DFT results

Within DFT-r2SCAN, ordered Mg<sub>0.2</sub>Hg<sub>0.2</sub>Zn<sub>0.6</sub>S [R3m] is found to have a formation energy of -0.95 eV per atom.
AlIn<sub>3</sub>N<sub>3</sub>Sb [Cm] was studied in DFT-r2SCAN, where its formation energy equals -0.11 eV per atom.
Sr<sub>2</sub>TeI<sub>2</sub> [P-3m1] was studied in PET-OMAD-S+D3(BJ) (machine-learned potential), where its formation energy equals -1.93 eV per atom.
intermetallic YCuZn [C2/m] was studied in r²SCAN+rVV10, where its formation energy equals -0.35 eV per atom.
Within MACE-MPA-0 (machine-learned potential), PbZn4S2Se3 [R3m] is found to have a formation energy of -0.65 eV per atom.
Within WC, bixbyite indium sesquioxide (remark: doubtful: it includes the strain energy of another functional's geometry) is found to have a formation energy of -1.66 eV per atom. As measured, it has a formation enthalpy of -920 kJ/mol (298 K).
Ga5Al3As8 [P3m1] was studied in PBEsol+D3(BJ) (remark: doubtful: it includes the strain energy of another functional's geometry), where its formation energy equals -0.29 eV per atom.
Cu<sub>2</sub>GeSeTe<sub>2</sub> [Cmc2<sub>1</sub>] was studied in PET-OMat-S (machine-learned potential), where its formation energy equals -0.13 eV per atom.
Within DFT (LDA), strontium phosphide [P-3m1] is found to have a formation energy of -1.17 eV per atom. Measurements on Sr3P2 (phase not stated) find a formation enthalpy of -152 kcal/mol, or -1.32 eV/atom (298 K).
GaAgP<sub>2</sub>Se<sub>6</sub> [C2] was studied in DFT (LDA), where its formation energy equals -0.19 eV per atom.
Within SevenNet-0 (machine-learned potential), intermetallic ScTiW<sub>4</sub> [F-43m] is found to have a formation energy of -0.12 eV per atom.
Within DFT (LDA), ZrSn<sub>3</sub>S<sub>7</sub>Te [P3m1] (remark: doubtful: it includes the strain energy of another functional's geometry) is found to have a formation energy of -0.80 eV per atom.